Computed values

formula, case, method, remark, enthalpy relative to the separated reactants at 298 K [kJ mol⁻¹]
product complex of the gas-phase ligand exchange MoO2(acac)2 + Si2H6 → MoH(O)2(acac) + CH3C(O)CHC(CH3)OSiH2SiH3, singlet; acac: acetylacetonate, PW6B95-D3(BJ)//ωB97X-D3(BJ), not checked against measurements, 23.4
pre-reaction complex of the gas-phase reaction WCl5 + Si(NH2)(OSiH3)3 → W(NH2)Cl4 + SiCl(OSiH3)3, doublet; second reactant: a molecular model of an amino group on oxide; surface modeled: silicon oxynitride, PW6B95-D3(BJ)//ωB97X-D3(BJ), not checked against measurements; strong spin-orbit coupling is left out, -121.9
pre-reaction complex of the gas-phase reaction MoCl5 + HOSiH2OSiH2OH → Mo(OSiH2OSiH2OH)Cl4 + HCl, doublet; path: proton relay through the neighboring OH; second reactant: a molecular model of a pair of neighbouring silanols; surface modeled: silica, PBE0-D3(BJ)//ωB97X-D3(BJ), not checked against measurements, -67.7
reactant complex of the gas-phase ligand exchange WH2Cp2 + Al(CH3)3 → WH(CH3)Cp2 + AlH(CH3)2, in the singlet electronic state, PW6B95-D3(BJ)//ωB97X-D3(BJ), not checked against measurements, -79.5
gas-phase intermediate on the protolysis route from RhCl(CO)2 + N2H4 to Rh(NH2NH)(CO)2 + HCl, "singlet, of the bonds that change in the reaction only the original H-N and the new Rh-N are present", r2SCAN-D4//ωB97X-D3(BJ), not checked against measurements, -73.7
post-reaction complex for the gas-phase silyl transfer AlCl3 + SiH4 → Al(SiH3)Cl2 + HCl, in the singlet electronic state, PBE0-D3(BJ)//ωB97X-D3(BJ), not checked against measurements, 96.3
entrance complex for the In(CH2)(CH3)2 + H2 abstraction channel of the gas-phase H + In(CH3)3 reaction, calculated as a doublet, PBE0-D3(BJ)//ωB97X-D3(BJ), not checked against measurements, -48.3
pre-reaction complex of the gas-phase reaction CH3CH2OH + Si(O)(OSiH3)3 → CH3CHOH + Si(OH)(OSiH3)3, "doublet; second reactant: a molecular model of a non-bridging oxygen, which is an Si-O radical; surface modeled: silica", ωB97M-V//ωB97X-D3(BJ), not checked against measurements, -37.7
the reactant complex of the gas-phase reaction Hf(CH3)2Cp2 + HOSiH2OSiH2OH → Hf(OSiH2OSiH2OH)(CH3)Cp2 + CH4, singlet; second reactant: a molecular model of a pair of neighbouring silanols; surface modeled: silica, PW6B95-D3(BJ)//ωB97X-D3(BJ), not checked against measurements, -29.1
an intermediate of the gas-phase oxidative addition Ir(acac)(CO) + CH4 → IrH(acac)(CH3)(CO), "singlet, with both the old and the new bonds; acac: acetylacetonate", PW6B95-D3(BJ)//ωB97X-D3(BJ), not checked against measurements, -77.0
reactant complex of the gas-phase ligand exchange Cu(dmap)2 + BH3 → CuH(dmap) + BH2OCH(CH2N(CH3)2)(CH3), doublet; dmap: 1-dimethylamino-2-propoxide, ωB97M-V//ωB97X-D3(BJ), not checked against measurements, -153.5
encounter complex for gas-phase conversion of Zn(C2H5)2 and AlI3 into Zn(C2H5)I and Al(C2H5)I2 by ligand exchange, in the singlet electronic state, PW6B95-D3(BJ)//ωB97X-D3(BJ), not checked against measurements, -46.4